ScPtGe (Pnma), neutral Pt interstitial, 24-atom cell by r2SCAN → maximum host-atom displacement 0.640 angstrom
O4UY (I4_1/amd), neutral Li at an interstitial site (Li_i), 24-atom cell by PBEsol → maximum host-atom displacement 0.133 angstrom
La2RhGe (Amm2), neutral B interstitial, 24-atom cell by r2SCAN → maximum host-atom displacement 0.487 angstrom
BiGeNaTe3 (P3m1), neutral Bi self-interstitial (Bi_i), 24-atom cell by r2SCAN → maximum host-atom displacement 2.295 angstrom
F5LaZn (C2/c), neutral Cu at an interstitial site (Cu_i), 28-atom cell by r2SCAN → maximum host-atom displacement 1.644 angstrom
AgF6Hg (P-1), neutral Hg self-interstitial (Hg_i), 32-atom cell by PBEsol → maximum host-atom displacement 0.752 angstrom
As3In4N (Amm2), neutral vacant In site (Va_In) (next to 2 N), 32-atom cell by r2SCAN → maximum host-atom displacement 0.643 angstrom
B2GaV5 (I4/mcm), neutral vacant B site (Va_B), 32-atom cell by r2SCAN → maximum host-atom displacement 0.218 angstrom
Cu2MgSr (P6_3/mmc), neutral C at an interstitial site (C_i), 32-atom cell by r2SCAN → maximum host-atom displacement 0.423 angstrom
MnPd5As (P4/mmm), neutral Mn interstitial, 28-atom cell by r2SCAN → maximum host-atom displacement 0.071 angstrom
HgPbTe4Zn2 (Pmm2), neutral Te self-interstitial (Te_i), 32-atom cell by r2SCAN → maximum host-atom displacement 1.708 angstrom
AlCHf3N (P-3m1), neutral Hf self-interstitial (Hf_i), 48-atom cell by r2SCAN (remark: doubtful: a label or description may not fit the structure that was computed) → maximum host-atom displacement 2.674 angstrom
MoNb10 (C2/m), neutral O at an interstitial site (O_i), 33-atom cell by r2SCAN → maximum host-atom displacement 0.382 angstrom
AtLaNiO6 (P312), neutral At self-interstitial (At_i), 27-atom cell by r2SCAN (remark: doubtful) → maximum host-atom displacement 0.697 angstrom
Au6InMg (P-6m2), neutral Au self-interstitial (Au_i), 24-atom cell by r2SCAN → maximum host-atom displacement 0.687 angstrom
AsIn3PSb (P-4m2), neutral In self-interstitial (In_i), 24-atom cell by r2SCAN → maximum host-atom displacement 1.893 angstrom
Mg14SbSi (P-6m2), neutral N at an interstitial site (N_i), 32-atom cell by r2SCAN → maximum host-atom displacement 0.166 angstrom
Cl2MoO2 (Cc), neutral Mo self-interstitial (Mo_i), 30-atom cell by r2SCAN+rVV10 → maximum host-atom displacement 0.688 angstrom
As3Ga7InP5 (Pm), neutral O at an interstitial site (O_i), 32-atom cell by r2SCAN → maximum host-atom displacement 0.503 angstrom
KNa2NiO2 (I4/mmm), neutral K vacancy, 30-atom cell by r2SCAN → maximum host-atom displacement 0.221 angstrom
HfTi2SnS8 (P3m1), neutral O interstitial, 36-atom cell by rVV10 → maximum host-atom displacement 0.414 angstrom
SSe2Te2Zn5 (Cm), neutral Te self-interstitial (Te_i), 30-atom cell by r2SCAN → maximum host-atom displacement 1.421 angstrom
Cs2NiPt2Se4 (Fmmm), neutral Cu at an interstitial site (Cu_i), 36-atom cell by r2SCAN → maximum host-atom displacement 0.173 angstrom
B4TaW2 (Immm), neutral H at an interstitial site (H_i), 35-atom cell by r2SCAN → maximum host-atom displacement 0.073 angstrom